Computed values

Calculations on SnO2–ZnO–In2O3 glass (82.5 mol% SnO2, 14.4 mol% ZnO, 3.1 mol% In2O3) with DFT-r2SCAN (remark: a learned potential made the glass) yield a static dielectric constant of 15.9.

With r2SCAN with HSE06's shift, we obtain for Ge27As23Se31S19 glass (at.%) (remark: a learned potential made the glass) a refractive index at 1550 nm of 2.738.

Calculations on amorphous Sb23As19Se34.2Te23.8 with a learned potential yield a density of 5.182 g/cm³, a number density of 31.33 atoms/nm³ and a mean coordination of 2.628.

Calculations on In2O3–ZnO–SnO2 glass (44.9 mol% In2O3, 39.1 mol% ZnO, 15.9 mol% SnO2) with DFT-r2SCAN (remark: a learned potential made the glass) yield a static dielectric constant of 15.5.

With r2SCAN+rVV10, we obtain for amorphous Hf45Sr36Mg13Al6 oxide (remark: a learned potential made the glass) a density of 6.459 g/cm³, a Young's modulus of 94.0 GPa, a mean coordination of the cations of 5.85, a mean bond length of 2.260 Å and a formation energy of -3.46 eV/atom.

With r2SCAN with HSE06's shift, we obtain for SiO2–ZrO2 glass (79 mol% SiO2, 21 mol% ZrO2) (remark: a learned potential made the glass) a calculated Tauc gap of 5.91 eV and a refractive index at 633 nm of 1.573.

Calculations on (HfO2)0.566(Al2O3)0.156(TiO2)0.277 glass with r2SCAN with HSE06's shift (remark: a learned potential made the glass) yield a calculated Tauc gap of 4.29 eV and a refractive index at 633 nm of 2.067.

Calculations on As42Te58 glass (at.%) with DFT-HSE06 (remark: a learned potential made the glass) yield a calculated gap without tail states of 1.31 eV.

Calculations on Si glass (mass density 2.285 g cm⁻³) with r2SCAN with HSE06's shift (remark: a learned potential made the glass; this method failed a lab check: refractive index) yield a refractive index at 633 nm of 4.291.

Calculations on Te50Ga30Ge20 glass with DFT-r2SCAN (remark: a learned potential made the glass) yield a static dielectric constant of 19.2.

Calculations on (HfO2)0.824(La2O3)0.094(Al2O3)0.082 glass with r2SCAN+rVV10 (remark: a learned potential made the glass) yield a density of 8.157 g/cm³, a Young's modulus of 126 GPa, a mean coordination of the cations of 6.23, a mean bond length of 2.148 Å and a formation energy of -3.68 eV/atom.

With r2SCAN+D3, we obtain for amorphous Ge31Te56.6Se12.4 (remark: a learned potential made the glass) a calculated gap without tail states of 1.04 eV.

With r2SCAN with HSE06's shift, we obtain for Ge34Te24Se42 glass (at.%) (remark: a learned potential made the glass; this method failed a lab check: Tauc gap, between like materials) a calculated Tauc gap of 0.928 eV.

Calculations on (Al2O3)0.266(MgO)0.43(TiO2)0.203(HfO2)0.101 glass with r2SCAN with HSE06's shift (remark: a learned potential made the glass) yield a calculated Tauc gap of 4.79 eV and a refractive index at 633 nm of 1.824.

Calculations on ZnO–In2O3–SnO2 glass (54.1 mol% ZnO, 17.6 mol% In2O3, 28.2 mol% SnO2) with DFT-r2SCAN (remark: a learned potential made the glass) yield a static dielectric constant of 15.1.

With r2SCAN+rVV10, we obtain for (Ta2O5)0.302(HfO2)0.561(Al2O3)0.137 glass (remark: a learned potential made the glass) a density of 7.744 g/cm³, a Young's modulus of 117 GPa, a mean coordination of the cations of 5.74, a mean bond length of 2.005 Å and a formation energy of -3.32 eV/atom.

With r2SCAN with HSE06's shift, we obtain for Ge25Si27Te18Se30 glass (at.%) (remark: a learned potential made the glass) a refractive index at 1550 nm of 3.161.

With DFT-r2SCAN, we obtain for (La2O3)0.587(TiO2)0.413 glass (remark: a learned potential made the glass) a static dielectric constant of 24.5.

Calculations on (In2O3)0.266(SnO2)0.342(GeO2)0.228(SiO2)0.165 glass with DFT-r2SCAN (remark: a learned potential made the glass) yield a static dielectric constant of 12.8.

Calculations on Si0.62B0.27Ca0.11O1.3N0.3 glass with DFT-r2SCAN (remark: a learned potential made the glass) yield a static dielectric constant of 5.53.

With r2SCAN with HSE06's shift, we obtain for (Ta2O5)0.84(La2O3)0.16 glass (remark: a learned potential made the glass) a calculated Tauc gap of 4.81 eV and a refractive index at 633 nm of 2.069.

Calculations on amorphous Si89Al11 oxynitride with 9% N with r2SCAN+rVV10 (remark: a learned potential made the glass) yield a density of 2.324 g/cm³, a Young's modulus of 78.9 GPa, a mean coordination of the cations of 3.97, a mean bond length of 1.646 Å and a formation energy of -2.76 eV/atom.

Calculations on W60Si40 glass with DFT-r2SCAN (remark: a learned potential made the glass) yield a density of 13.59 g/cm³, a mean coordination of 12.1, a mean bond length of 2.766 Å and a formation energy of 0.116 eV/atom.

Calculations on (SiO2)0.687(CaO)0.287(Al2O3)0.026 glass with r2SCAN with HSE06's shift (remark: a learned potential made the glass) yield a calculated Tauc gap of 6.70 eV and a refractive index at 633 nm of 1.567.